First-principles data

Sr-substituted polar orthorhombic Hf0.5Zr0.5O2 with Sr on 6.25% of cation sites and 3.12% of the O sites vacant to compensate it, (001) film at -2% biaxial strain, one quasi-random Hf15Zr15Sr2O62 cell, uniform polarization reversal with oxygen crossing the cation planes, through Pbcm | DFT (LDA) (remark: not checked against measurements) | switching barrier 113.4 meV per formula unit | energy of the reversed state relative to the start, with the dopants left in place 0.2 meV per formula unit | spontaneous polarization (half the charge switched along c) 62.3 μC/cm²
wurtzite ZnO containing 16.7 at.% calcium relative to total cations, stress-free, one quasi-random Zn40Ca8O48 cell, uniform polarization reversal through the layered hexagonal structure | DFT-PBEsol (remark: not checked against measurements) | switching barrier 91.8 meV per formula unit | energy of the reversed state relative to the start, with the dopants left in place 0.7 meV per formula unit | spontaneous polarization (half the charge switched along c) 77.2 μC/cm²